DFT results

one niobium atom on an unsupported InSe monolayer with one selenium vacancy on the upper side (relaxed adsorption geometry, approach from above) was studied in r²SCAN+rVV10, where its Bader charge on the Nb atom equals 0.86 e, its Hirshfeld-partitioned spin magnetization on Nb equals 1.03 Bohr magnetons, its net spin magnetization equals 1 Bohr magnetons, its minimum Nb–Se distance equals 2.67 angstrom and its minimum Nb–In distance equals 2.77 angstrom.